{"compound": "YCo2Ge", "space_group": "Cmcm", "method": "DFT (PBEsol)", "magnetic moment [μ_B/atom]": 0.09}
{"compound": "TaRh", "space_group": "P4/mmm", "method": "RPA@r²SCAN", "ΔHf [eV atom⁻¹]": -0.47}
{"compound": "IrGaSi", "space_group": "P2/c", "system": "SL with (m, n) = (2, 2)", "method": "PET-OMAD-S (machine-learned potential)", "bulk modulus [GPa]": 156}
{"compound": "L21 TiCo2Sn", "method": "PBEsol+DMFT", "maximum dynamically screened moment of a d shell in the paramagnetic state [μB]": 0.525, "maximum instantaneous local moment of a d shell [μB]": 1.592, "quasiparticle mass renormalization": 1.983}
{"compound": "Mn2NiPdAl4", "space_group": "Pmmm", "system": "SL with (m, n) = (1, 1)", "method": "LAK", "magnetic moment [μ_B/atom]": 0.81}
{"compound": "Ni2Zn2Ge", "space_group": "P-3m1", "method": "HSE12s", "calculated band gap [eV]": 0.00}
{"compound": "CsRbKCu3AsP", "space_group": "R3m", "system": "SL with (m, n) = (1, 1)", "method": "HSE06 hybrid DFT", "theoretical density [g/cm^3]": 4.082, "mean NN distance [Å]": 2.760, "a [Å]": 6.188, "c-axis lattice parameter [Å]": 20.39, "mean Rb–neighbor distance (14 nearest neighbors) [Å]": 3.658, "mean Cs–neighbor distance (14 nearest neighbors) [Å]": 3.679}
{"compound": "Li2MnCl4", "space_group": "Cmmm", "method": "HSE06 hybrid DFT", "largest single-site spin moment (m_max) [μB]": 4.578}
{"compound": "FeNi4", "space_group": "I4/m", "method": "BLYP", "density of electronic states g(E) within roughly 0.4 eV on either side of the Fermi level [states/eV per atom]": 1.107, "electron spin polarization in an energy window around EF [%]": -60.81, "largest single-site spin moment (m_max) [μB]": 2.648}
{"compound": "TiNbAl2", "space_group": "P4/mmm", "system": "SL with (m, n) = (3, 3)", "method": "HSE06 hybrid DFT", "volume per atom [A^3/atom]": 16.3}
{"compound": "TiW", "space_group": "Pm-3m", "method": "r²SCAN+SOC", "density of electronic states g(E) within roughly 0.4 eV on either side of the Fermi level [states/eV per atom]": 1.466}
{"compound": "LiBS2", "space_group": "I-42d", "method": "DSH", "calculated band gap [eV]": 3.88}
{"compound": "AuCu2", "space_group": "Cmcm", "method": "r2SCAN meta-GGA", "a [Å]": 3.652, "unit-cell edge length b [Å]": 11.62, "c-axis lattice parameter [Å]": 3.845, "theoretical density [g/cm^3]": 13.19, "mean NN distance [Å]": 2.602, "mean Au–neighbor distance (12 nearest neighbors) [Å]": 2.699}
{"compound": "BSe", "system": "sheet, two layers, parallel, Se over B", "method": "HSE06+D3", "ionization energy [eV]": 6.03}
{"compound": "LaAuInGa2", "space_group": "Imm2", "method": "r2SCAN meta-GGA", "volume per atom [A^3/atom]": 22.1}
{"compound": "CaCoAuGe2", "space_group": "I-4m2", "method": "PET-OMat-S (machine-learned potential)", "elastic constant C44 [GPa]": 33.99, "max. Γ phonon freq. (computed cell) [cm^-1]": 220.3, "ν_VRH": 0.325, "isotropic aggregate VP [km/s]": 3.914, "transverse sound velocity vt of the polycrystalline aggregate [km/s]": 1.993, "elastic-constant Debye temperature TD [K]": 249.9}
{"compound": "Ca2Cu2BiSb", "space_group": "P-4m2", "system": "SL with (m, n) = (1, 1)", "method": "r²SCAN-L", "volume per atom [A^3/atom]": 23.8}
{"compound": "Mo2Pd3Au3", "space_group": "Pmmm", "system": "SL with (m, n) = (1, 1)", "method": "PET-OMat-S (machine-learned potential)", "Hill-averaged shear modulus GH [GPa]": 54.04, "polycrystalline Young's modulus (Hill) [GPa]": 147.6, "ν_VRH": 0.366, "isotropic aggregate VP [km/s]": 4.243, "transverse sound velocity vt of the polycrystalline aggregate [km/s]": 1.950, "elastic-constant Debye temperature TD [K]": 259.1}
{"compound": "PtGeO", "space_group": "Pca2_1", "method": "DFT (PBEsol)", "effective mass of electrons [m_e]": 0.28}
{"compound": "SnPbTe2", "space_group": "P4/mmm", "system": "SL with (m, n) = (1, 1)", "method": "DFT (PBEsol)", "volume per atom [A^3/atom]": 32.3}
{"compound": "Ca2ZrSiO6", "space_group": "P4/mmm", "system": "SL with (m, n) = (2, 2)", "method": "HSE06 hybrid DFT", "theoretical density [g/cm^3]": 4.214, "mean NN distance [Å]": 2.027, "a [Å]": 3.934, "c-axis lattice parameter [Å]": 15.05, "mean Si–neighbor distance (6 nearest neighbors) [Å]": 1.867, "mean Zr–neighbor distance (6 nearest neighbors) [Å]": 2.009}
{"compound": "CrMoB", "space_group": "P4/mbm", "system": "SL with (m, n) = (1, 1)", "method": "TM", "remark": "doubtful: it includes the strain energy of another functional's geometry", "ΔHf [eV atom⁻¹]": -0.36}
{"compound": "Ni3Cu", "space_group": "C2/m", "method": "DFT-LDA", "density of electronic states g(E) within roughly 0.4 eV on either side of the Fermi level [states/eV per atom]": 1.427, "electron spin polarization in an energy window around EF [%]": -46.90, "largest single-site spin moment (m_max) [μB]": 0.472}
{"compound": "TiGeO4", "space_group": "P2_1", "system": "SL with (m, n) = (4, 4)", "method": "HSE06 hybrid DFT", "remark": "doubtful", "harmonic average of the effective mass of holes over crystal directions [m_e]": 2.824}
{"compound": "MoWN4", "space_group": "P-6m2", "system": "SL with (m, n) = (1, 1)", "method": "DFT (PBEsol)", "effective mass of electrons [m_e]": 0.85}
{"compound": "ZrTiGe4", "space_group": "F222", "system": "SL with (m, n) = (1, 1)", "method": "DFT (PBEsol)", "density of electronic states g(E) within roughly 0.4 eV on either side of the Fermi level [states/eV per atom]": 0.366}
{"compound": "LaSc3As2P2", "space_group": "Cmm2", "system": "SL with (m, n) = (2, 2)", "method": "BEEF-vdW", "remark": "doubtful: differences from other cells or methods may come from unequal k-meshes, smearings or other settings", "density of electronic states g(E) within roughly 0.4 eV on either side of the Fermi level [states/eV per atom]": 0.143}
{"compound": "Ni2ZrTi", "space_group": "Pm", "system": "SL with (m, n) = (3, 3)", "method": "PET-OMat-S (machine-learned potential)", "ΔHf [eV atom⁻¹]": -0.41}
{"compound": "In2Ga2P2AsSb", "space_group": "C2", "system": "1 + 1 superlattice", "method": "SevenNet-0 (machine-learned potential)", "transverse sound velocity vt of the polycrystalline aggregate [km/s]": 2.042, "elastic-constant Debye temperature TD [K]": 228.8}
{"compound": "MgPtGa", "space_group": "P63/mmc", "method": "HSE12", "calculated band gap [eV]": 0.00}
{"compound": "PtAuAl", "space_group": "Cmme", "system": "SL with (m, n) = (2, 2)", "method": "r2SCAN meta-GGA", "elastic-constant Debye temperature TD [K]": 191.6}
{"compound": "1T-NbS2", "space_group": "P-3m1", "method": "OFR2", "calculated band gap [eV]": 0.00, "experiment": "NbS2 (phase not stated): band gap 0 eV (a metal, no gap)"}